{"compound": "TiSi2", "space_group": "Cmcm", "system": "interstitial O", "method": "PBEsol + defect scattering theory", "remark": "not checked against measurements", "direction-averaged residual resistivity per atomic percent in the dilute limit [μΩ cm per at.%]": 30.8}
{"compound": "HfSi2", "space_group": "Cmcm", "system": "interstitial O next to a vacancy of Hf", "method": "PBEsol + defect scattering theory", "remark": "not checked against measurements; another form may be the real one; another form has nearly the same energy", "direction-averaged residual resistivity per atomic percent in the dilute limit [μΩ cm per at.%]": 74.1}
{"compound": "trigonal Pt2Al3", "space_group": "P-3m1, no. 164", "system": "N at a vacancy of Pt near Pt on Al's site, replacing a single Al atom at Wyckoff position 2d", "method": "LAK + defect scattering theory", "remark": "not checked against measurements", "direction-averaged residual resistivity per atomic percent in the dilute limit [μΩ cm per at.%]": 54.9}
{"compound": "Al3Zr", "space_group": "Pm-3m", "system": "interstitial O next to a vacancy of Zr", "method": "RPBE + defect scattering theory", "remark": "not checked against measurements", "specific residual resistivity (dilute limit) [μΩ cm per at.%]": 17.8}
{"compound": "rhombohedral Al5Mo", "space_group": "R-3c, no. 167", "system": "rearranged defect originating from C_Al, originally at the Al site of Wyckoff position 12c", "method": "PBEsol + defect scattering theory", "remark": "not checked against measurements; a host atom left its site as it relaxed; another form has nearly the same energy", "direction-averaged residual resistivity per atomic percent in the dilute limit [μΩ cm per at.%]": 52.8}
{"compound": "orthorhombic CaSi", "space_group": "Cmcm, no. 63", "system": "vacancy–carbon defect pair (Vac_Ca–C_i), in a hole beside the vacant site", "method": "PBEsol + defect scattering theory", "remark": "not checked against measurements", "direction-averaged residual resistivity per atomic percent in the dilute limit [μΩ cm per at.%]": 67.3}
{"compound": "Al6Re", "space_group": "Cmcm", "system": "interstitial N next to a vacancy of Al, vacancy on the 8f Al site, in another hole beside the vacant site", "method": "RPBE + defect scattering theory", "remark": "not checked against measurements; only the initial slope, as a whole at.% may add far less", "direction-averaged residual resistivity per atomic percent in the dilute limit [μΩ cm per at.%]": 98.6}
{"compound": "monoclinic CuAl", "space_group": "C2/m, no. 12", "system": "vacancy–hydrogen defect pair (Vac_Cu–H_i), vacant Cu 4i site, closest neighbor Al (2.49 Å), cell angle β = 125°", "method": "LAK + defect scattering theory", "remark": "not checked against measurements", "direction-averaged residual resistivity per atomic percent in the dilute limit [μΩ cm per at.%]": 6.77}